Simulation summary

Formula  Space group  Method  Result  experimental value
TlGdC2O6  No. 15  r²SCAN  EFG tensor eigenvalue Vzz for Tl -4.75 ×10²¹ V/m²; EFG asymmetry (Tl) 0.84; EFG tensor eigenvalue Vzz for Gd -10.0 ×10²¹ V/m²; EFG asymmetry (Gd) 0.80; magnitude of CQ(Gd) 307 MHz; maximum gadolinium nuclear quadrupole resonance (NQR) frequency 169 MHz  -
Hf3Cu  Pm-3n  r²SCAN  Hf 5d orbital occupancy per atom 3.2; band center ε_5d − EF of occupied Hf states -1.51 eV; Cu 3d orbital occupancy per atom 9.6; band center ε_3d − EF of occupied Cu states -3.20 eV  -
Sc2Ag4In3  P-3m1  r²SCAN  In 5p orbital occupancy per atom 2.6; band center ε_5p − EF of occupied In states -3.13 eV  -
K5Pb24  I-43m  r²SCAN  total DOS at the Fermi energy calculated with SOC 0.25 per eV per atom  -
Ga4RhLa  No. 63  r²SCAN  mean atomic volume 19 Å^3/atom  -
Tl2CuI3  Pnnm  r2SCAN+rVV10 shifted to the HSE06 gap  refractive index for 589 nm light polarised parallel to the a-axis 2.68; refractive index n along [010] at λ = 589 nm 2.61; index of refraction along c at a wavelength of 589 nm 2.61  -
Rh2NiY3  No. 123  r²SCAN  ε1 at 633 nm -4.0; imaginary dielectric function ε2(633 nm) 9.3  -
SrNpO8Se2  No. 2  HSE06  calculated VBM–CBM gap 3.2 eV  -
YScO3  Imma  HSE06  calculated VBM–CBM gap 5.2 eV  YScO3 (phase not stated): band gap = 5.8 eV (film, co-sputtered on Ge)
ZrY2K2S6  No. 12  r2SCAN+rVV10 shifted to the HSE06 gap  refractive index at 589 nm normal to the ab plane 2.23; refractive index for 589 nm light polarised parallel to the a-axis 2.44; refractive index n along [010] at λ = 589 nm 2.45  -
C22H16CoN14S2  P-1  r2SCAN+rVV10  EFG tensor eigenvalue Vzz for Co 11.8 ×10²¹ V/m²; EFG asymmetry (Co) 0.42; magnitude of CQ(Co) 120 MHz; maximum cobalt nuclear quadrupole resonance (NQR) frequency 25.2 MHz; EFG tensor eigenvalue Vzz for S 21.5 ×10²¹ V/m²; EFG asymmetry (S) 0.03  -
Ru2Y2Ge  No. 15  r²SCAN  average interband ε₂ between 800 and 2500 nm 36  -
Rh2Ta9S6  P-62m  r²SCAN  EFG tensor eigenvalue Vzz for Rh 14.1 ×10²¹ V/m²; EFG asymmetry (Rh) 0.00  -
Y3Mg9Pd2  Immm  r²SCAN  ε1 at 633 nm -9.8; imaginary dielectric function ε2(633 nm) 11  -
MnHgRbCl5  No. 15  r2SCAN+U+rVV10  E_hull 60 meV atom⁻¹; D_calc 3.76 g/cm3; formation enthalpy with spin-orbit coupling -1.434 eV atom⁻¹  -
TlCdTeCl  P3m1  r2SCAN+rVV10  Tl 6s orbital occupancy per atom 2.0; band center ε_6s − E_VBM of occupied Tl states -4.13 eV; Tl 6p orbital occupancy per atom 0.9; Cd 4d orbital occupancy per atom 10; band center ε_4d − E_VBM of occupied Cd states -8.02 eV; Te 5s orbital occupancy per atom 1.8  -
YbNaAs2O7  No. 5  r2SCAN shifted to the HSE06 gap  refractive index in the long-wavelength limit 1.61; clamped-ion dielectric permittivity ε(∞) 2.58; optical constant n at 589 nm 1.62; birefringence Δn at long wavelengths 0.022; refractive-index anisotropy at 589 nm 0.022; Abbe coefficient 81  -
GaZn3Ag  No. 63  r²SCAN  interband part of Im ε(ω) at a photon energy of 0.5 eV 61; interband part of Im ε(ω) at a photon energy of 0.75 eV 53; interband part of Im ε(ω) at a photon energy of 1 eV 45; interband part of Im ε(ω) at a photon energy of 1.25 eV 46; interband part of Im ε(ω) at a photon energy of 1.5 eV 42; interband part of Im ε(ω) at a photon energy of 2 eV 37  -
Al2Ag5Y  No. 71  r²SCAN  interband part of Im ε(ω) at a photon energy of 0.5 eV 93; interband part of Im ε(ω) at a photon energy of 0.75 eV 47; interband part of Im ε(ω) at a photon energy of 1 eV 29; interband part of Im ε(ω) at a photon energy of 1.25 eV 23; interband part of Im ε(ω) at a photon energy of 1.5 eV 15; interband part of Im ε(ω) at a photon energy of 2 eV 8.2  -
MoFeN2  No. 194  r²SCAN  largest magnetic moment from the spin density integrated over an atomic sphere 3.35 μB; mean spin splitting ⟨ΔEs⟩ of the filled bands (topmost 1 eV) 0.034 eV; average spin splitting in the lowest 1 eV of unoccupied states 0.016 eV; maximum current spin polarization 0.0 %; min E(other magnetic orders) − min E(altermagnetic orders) 11 meV per magnetic atom  -
Ni2MgCa3  No. 12  r2SCAN+rVV10  EFG tensor eigenvalue Vzz for Mg -1.92 ×10²¹ V/m²; EFG asymmetry (Mg) 0.55; magnitude of CQ(Mg) 9.24 MHz; maximum magnesium nuclear quadrupole resonance (NQR) frequency 2.63 MHz  -
YZrAl2  Pmmm  r²SCAN  bulk modulus B0 80 GPa  -
AuPdRh2Sc4  No. 166  r²SCAN  g(EF) 0.57 per eV per atom  -
Zn2TiZr2  No. 65  r²SCAN  free-carrier plasma frequency 2.60 eV; rms band velocity at the Fermi level 2.31 ×10⁵ m/s; product of electrical resistivity ρ and carrier mean free path λ 17.8 ×10⁻¹⁶ Ω m²; minimum plasma frequency 2.38 eV; ħω_p (max) 2.95 eV; ρ0λ along the best axis 14.3 ×10⁻¹⁶ Ω m²  -